DFT results

compound	space group	system	experimental value	functional	result
SrIrAl5	P4/mmm	-	-	r²SCAN	imaginary dielectric function ε2 (interband only) at 3 eV 13; imaginary dielectric function ε2 (interband only) at 5 eV 11
C3H2O4	P4_12_12	-	-	HSE06	calculated VBM–CBM gap 5.43 eV
Zn3CuNi12	P4/mmm	-	-	r²SCAN	distance between the nearest nickel and copper atoms 2.47 Å; distance between nearest nickel atoms 2.47 Å; distance between the nearest nickel and zinc atoms 2.49 Å
Fe5Bi4LaO15	P1	-	Bi0.8La0.2FeO3 (alloy): density = 8.06 g/cm³ (ceramic, X-ray density, nominal composition, minor impurity phases present, X-ray diffraction)	r²SCAN+U	E above hull 9 meV atom⁻¹; mass density 7.98 g cm⁻³; E_form (SOC) -1.715 eV atom⁻¹
Li2RbAsS4	I-42m	-	-	HSE06	calculated lowest direct bandgap 3.04 eV; calculated SOC-corrected band gap 3.02 eV
SnY3Rb3S8	R-3m	119Sn Mössbauer resonance	-	r²SCAN+rVV10	isomer shift at Sn nuclei (CaSnO3 or SnO2 standard) 1.08 mm/s; quadrupolar splitting for Sn 0.05 mm/s; principal EFG component Vzz at the Sn site -0.61 ×10²¹ V/m²; EFG asymmetry (Sn) 0.00
AlPt3KO8	Cm	-	-	r²SCAN	volume 11.7 A^3/atom
Ta2ZnN4	Fd-3m	-	-	r²SCAN	elastic modulus c11 352 GPa; elastic modulus c12 158 GPa; elastic modulus c44 154 GPa
SnCoZnO4	Imma	-	-	r²SCAN+U	magnitude of the Co spin magnetic moment with spin-orbit coupling 2.60 Bohr magnetons
MoTiSb4	Cm	-	-	r²SCAN	Fermi-level DOS projected onto Ti 3d orbitals (per eV per Ti atom) 0.32; Fermi-level DOS projected onto Mo 4d orbitals (per eV per Mo atom) 0.20; Fermi-level DOS projected onto Sb 5s orbitals (per eV per Sb atom) 0.006; Fermi-level DOS projected onto Sb 5p orbitals (per eV per Sb atom) 0.055
TiTa5	Cmmm	-	-	r²SCAN	elastic modulus c11 257 GPa; elastic modulus c12 135 GPa; elastic modulus c13 150 GPa; elastic modulus c22 257 GPa; elastic modulus c23 143 GPa; elastic modulus c33 243 GPa
PbCdTeO6	P-31c	-	-	r²SCAN + spin-orbit coupling	r2SCAN Eg w/ SOC 1.19 eV
MnFeB2	Pmn21	-	-	r²SCAN	logarithmic volume derivative of the magnetic moment 1.65; bulk modulus of elasticity 222 GPa
SrAg2Zn10	Fmmm	-	-	r²SCAN	principal EFG component Vzz at the Sr site -2.80 ×10²¹ V/m²; EFG asymmetry (Sr) 0.96; magnitude of CQ(Sr) 20.6 MHz; highest zero-field quadrupole resonance frequency of the Sr nuclei 3.16 MHz; principal EFG component Vzz at the Ag site -4.74 ×10²¹ V/m²; EFG asymmetry (Ag) 0.37
Ti3Pd2In3	P-62m	-	-	r²SCAN	number of 3d electrons per titanium atom in filled states 2.8; DOS-weighted average of E − EF over occupied Ti 3d states -1.70 eV; number of 4d electrons per palladium atom in filled states 9.2; DOS-weighted average of E − EF over occupied Pd 4d states -3.85 eV; number of 5s electrons per indium atom in filled states 1.1; DOS-weighted average of E − EF over occupied In 5s states -6.01 eV
Ba3CaIr2O9	P-3m1	-	-	r²SCAN	bulk modulus B0 142 GPa
CrSr4N4	Pnma	-	-	r²SCAN	average partial charge on strontium by Bader partitioning 1.43 e; average partial charge on chromium by Bader partitioning 1.10 e; average partial charge on nitrogen by Bader partitioning -1.71 e
Bi3Ni4Y4Sb5	P-4m2	-	-	r²SCAN	g(EF) 0.51 per eV per atom
Zn5Pt4Ir	P4/mmm	-	-	r²SCAN	reflectivity (450 nm) 51 %; reflectivity (550 nm) 57 %; reflectivity (633 nm) 62 %; reflectivity (650 nm) 63 %
FeMnNbGe	F-43m	-	-	r²SCAN	unscreened intraband plasma energy 2.64 eV; lowest-energy plasmon 20.29 eV; solar absorptance of an opaque sample 45 %; fraction of daylight transmitted by a 10-nm-thick film 24 %; avg. Im ε_inter for λ from 800 to 2500 nm 39
Ti2PuBaO6	Pmmm	-	-	HSE06	calculated band gap in one spin channel 4.56 eV
Ga2GeS	I-42d	-	-	r²SCAN	effective mass of electrons in the (001) plane 0.097 mₑ; effective mass of electrons along the crystallographic c axis 0.090 mₑ
NaUBr4	C2/m	-	-	r²SCAN+rVV10	mean Na Bader volume 9.7 Å3; mean U Bader volume 22.6 Å3; mean Br Bader volume 41.2 Å3
C17H17N3Zn	C2/c	-	-	r²SCAN+rVV10	E_f 0.01 eV atom⁻¹